Computed values

[DD-r2SCAN] gallium mononitride, complex of a F interstitial and Fe incorporated on the Ga sublattice (F_i–Fe_Ga), spin magnetic moments of 3 and 4 μB in charge states +1 and 0, respectively, metastable in charge state +1 (remark: the same atoms are lower as another defect; the pair isn't bound at some charges): mass-weighted displacement ΔQ between charge states +1 and 0 = 1.46 amu^½ Å, largest shift in atomic position between the relaxed +1 and 0 charge states = 0.09 Å
[HSE06] an In vacancy near the interface of pseudomorphic In0.5Ga0.5As on InP(001), 5.1 Å into the In0.5Ga0.5As from interface 1, at a site bonded to 4 As (remark: one site in one model; the defect moves or rebonds away from this site; not converged with the cell's size; this method missed its lab check; includes rebonding): mass-weighted displacement ΔQ between charge states +3 and +1 = 34.5 amu^½ Å
[HSE06] beta-Si3N4 (P63/m), Al on Si's site next to C on Si's site, net spin 0 μB at charge -1 and 1 μB at charge -2 (remark: the pair isn't bound at some charges): mass-weighted displacement ΔQ between charge states -1 and -2 = 3.47 amu^½ Å, largest shift in atomic position between the relaxed -1 and -2 charge states = 0.51 Å
[DD-r2SCAN] rutile (titanium(IV) oxide), Y incorporated on the Ti sublattice (Y_Ti), total magnetic moment 1 μB for q = 0 and 0 μB for q = -1 (remark: depends on the cell's size): mass-weighted displacement ΔQ between charge states 0 and -1 = 2.84 amu^½ Å, largest shift in atomic position between the relaxed 0 and -1 charge states = 0.20 Å
[HSE06] alpha-Al2O3 (R-3c), Mg on Al's site, net spin 1 μB at charge 0 and 0 μB at charge -1: mass-weighted displacement ΔQ between charge states 0 and -1 = 1.56 amu^½ Å, largest shift in atomic position between the relaxed 0 and -1 charge states = 0.16 Å
[HSE06] cadmium(II) telluride, Nb incorporated on the Cd sublattice (Nb_Cd), total magnetic moment 1 μB for q = +2 and 2 μB for q = +1: mass-weighted displacement ΔQ between charge states +2 and +1 = 3.04 amu^½ Å, largest shift in atomic position between the relaxed +2 and +1 charge states = 0.08 Å
[HISS] diamond-cubic Ge (Fd-3m), As on Ge's site next to Bi on Ge's site, net spin 0 μB at charge +2 and 1 μB at charge +1 (remark: one charge is never the lowest (negative U); the pair isn't bound at some charges): mass-weighted displacement ΔQ between charge states +2 and +1 = 2.84 amu^½ Å, largest shift in atomic position between the relaxed +2 and +1 charge states = 0.20 Å
[HISS] rhombohedral lanthanum aluminium oxide, Cu incorporated on the Al sublattice (Cu_Al), total magnetic moment 1 μB for q = +1 and 2 μB for q = 0: mass-weighted displacement ΔQ between charge states +1 and 0 = 1.72 amu^½ Å, largest shift in atomic position between the relaxed +1 and 0 charge states = 0.10 Å
[DD-r2SCAN] gallium monophosphide, vacancy on the Ga sublattice (V_Ga), total magnetic moment 1 μB for q = -2 and 0 μB for q = -3: mass-weighted displacement ΔQ between charge states -2 and -3 = 2.66 amu^½ Å, largest shift in atomic position between the relaxed -2 and -3 charge states = 0.23 Å
[HSE06] H interstitial near the Si2N2O–Si(001) interface, depth of 4.5 Å in amorphous Si2N2O from interface 2, 1 N neighbor(s) in charge state +1, 1 N neighbor(s) in charge state -1 (remark: one site in one model; one charge is only metastable; its rebonding leaves an atom further out short of a bond; the H stays a proton, with its electrons on the stack's own atoms; its depth differs with its charge; this method missed its lab check; includes rebonding): mass-weighted displacement ΔQ between charge states +1 and -1 = 11.0 amu^½ Å
[HSE06] monoclinic hafnium(IV) oxide, complex of a vacancy on the O sublattice and C incorporated on the O sublattice (V_O–C_O), 4-fold Hf-coordinated O site (mean distance 2.20 Å) and 3-fold Hf-coordinated O site (mean distance 2.08 Å), total magnetic moment 0 μB for q = +2 and 1 μB for q = +1, metastable configuration for q = +1 (remark: it has rearranged away from the named sites; one charge is never the lowest (negative U)): mass-weighted displacement ΔQ between charge states +2 and +1 = 5.05 amu^½ Å, largest shift in atomic position between the relaxed +2 and +1 charge states = 0.66 Å
[HSE06] α-quartz SiO2 (P3221), B on Si's site next to P on Si's site, net spin 0 μB at charge 0 and 1 μB at charge -1, in a metastable form at charge 0 (remark: one charge is never the lowest (negative U)): mass-weighted displacement ΔQ between charge states 0 and -1 = 4.49 amu^½ Å, largest shift in atomic position between the relaxed 0 and -1 charge states = 0.56 Å
[HISS] 2H-WSe2 (P63/mmc), Ti on W's site, net spin 1 μB at charge -1 and 0 μB at charge -2 (remark: an unsure charge correction): mass-weighted displacement ΔQ between charge states -1 and -2 = 1.45 amu^½ Å, largest shift in atomic position between the relaxed -1 and -2 charge states = 0.06 Å
[HSE06] vacant oxygen site near the boundary between the Al2O3 overlayer and arsenic-terminated GaAs(001), 2.2 Å from the upper As-terminated (001) face of GaAs, interface 1, into amorphous Al2O3, 4 Al bonded (remark: one site in one model; a nearby site is lower; a lower state of another sort isn't counted; includes a wider rearrangement of the stack; not converged with the cell's size; a lower structure may be missing; this method missed its lab check; includes rebonding): mass-weighted displacement ΔQ between charge states +2 and 0 = 9.6 amu^½ Å
[DD-r2SCAN] diamond cubic Si (Fd-3m), Bi on Si's site next to interstitial Cl, net spin 1 μB at charge +1 and 0 μB at charge 0 (remark: it has rearranged away from the named sites; one charge is never the lowest (negative U); the pair isn't bound at some charges): mass-weighted displacement ΔQ between charge states +1 and 0 = 3.88 amu^½ Å, largest shift in atomic position between the relaxed +1 and 0 charge states = 0.40 Å
[HISS] cubic scandium sesquioxide (Ia-3), Al incorporated on the Sc sublattice (Al_Sc), Sc site type: 6 × O at mean 2.12 Å, spin polarization 0 μB at q = 0 and 1 μB at q = -1: mass-weighted displacement ΔQ between charge states 0 and -1 = 2.11 amu^½ Å, largest shift in atomic position between the relaxed 0 and -1 charge states = 0.15 Å